Calculated properties

According to GAM, a Se substitutional on C in AlV4C2 (#63) (1-in-12 replacement) has a density of states N(E) averaged over approximately EF ± 0.4 eV of 0.711 states/eV per atom.
At the GGA-PBEsol level, the neutral Ti vacancy (14-fold site) in Rh5Ti4Sc (#123) (calculated in a cell of 40 atoms) shows a density of states N(E) averaged over approximately EF ± 0.4 eV of 0.950 states/eV per atom.
At the AM05 level, Zn2CuY3 (#123) shows a density of states N(E) averaged over approximately EF ± 0.4 eV of 0.889 states/eV per atom.
At the optPBE-vdW level, Pd3Ba4 (#220) shows a density of states N(E) averaged over approximately EF ± 0.4 eV of 0.570 states/eV per atom.
According to DFT-LDA, a Mn substitutional on vanadium in VNbP (#157) (1-in-9 replacement) has a density of states N(E) averaged over approximately EF ± 0.4 eV of 0.620 states/eV per atom.
At the OFR2 level, AgPd5Cd2 (I4/mmm) shows a density of states N(E) averaged over approximately EF ± 0.4 eV of 0.631 states/eV per atom.
According to r2SCAN+rVV10, Ta substituting for V (site 3 of 4) in V2Nb2C3Si (P3m1) (8.33% Ta) has a density of states N(E) averaged over approximately EF ± 0.4 eV of 0.512 states/eV per atom.
At the HSE level, RhRuBa2Ge2 (#115) (remark: doubtful: it relaxed to a cell whose proportions differ from the given one's by over 8%) shows a density of states N(E) averaged over approximately EF ± 0.4 eV of 0.543 states/eV per atom.
At the BEEF-vdW level, an Au substitutional on Pd (site 2 of 3) in Pd4Lu3 (#148) (1-in-16 replacement) shows a density of states N(E) averaged over approximately EF ± 0.4 eV of 0.512 states/eV per atom.
According to HSE, a neutral Sc vacancy in La2Sc2Ge2N (I4/mmm) (35-atom cell) has a density of states N(E) averaged over approximately EF ± 0.4 eV of 0.360 states/eV per atom.
According to GGA-PBEsol, a neutral Al antisite on the As site (next to 6 In) in AlIn3As4 (#166) (calculated in a cell of 32 atoms) has a density of states N(E) averaged over approximately EF ± 0.4 eV of 0.424 states/eV per atom.
At the r2SCAN+SOC level, Rh substituting for Ge (site 1 of 2) in Pt2Ge (P31m) (1 in 9) shows a density of states N(E) averaged over approximately EF ± 0.4 eV of 0.494 states/eV per atom.